Computed values

| formula | space group | case | method | remark | result |
|---|---|---|---|---|---|
| B4 zinc monoxide | - | (v_O–Cu_Zn) defect complex, charge +2, spin 1/2, about Cs symmetry, nucleus: Cu with 3 O at 1.85 to 1.89 Å, part of the defect and with the most spin | DFT-HSE06 | not checked against measurements | C_Q(⁶³Cu) 42.3 MHz; EFG asymmetry (V_xx − V_yy)/V_zz 0.75 |
| C (carbon) | Fd-3m | point defect Cu_C, charge -1, spin 1, about C2v symmetry, nucleus: Cu with 8 C at 1.76 to 2.49 Å, part of the defect and with the most spin | DFT-HSE06 | not checked against measurements | C_Q(⁶³Cu) 109 MHz; EFG asymmetry (V_xx − V_yy)/V_zz 0.56 |
| alpha-quartz silicon(IV) oxide | P3_221 | (Cu_i–B_Si) defect complex, charge +1, spin 1/2, about C1 symmetry, nucleus: Cu with 3 O at 1.84 to 2.00 Å and 1 B at 2.53 Å, part of the defect and with the most spin | r²SCAN on HSE06 geometries | not checked against measurements | C_Q(⁶³Cu) 67.8 MHz |
| 4H-carborundum | - | point defect Cu_Si, 4H polytype, charge 0, spin 3/2, on the hexagonal site of Si, about C3v symmetry, nucleus: Cu with 4 C at 2.01 to 2.02 Å, part of the defect and with the most spin | r²SCAN on HSE06 geometries | not checked against measurements | C_Q(⁶³Cu) -2.21 MHz |